## C2SiSn [P3m1]
DFT-PBE results
static dielectric constant: 12.2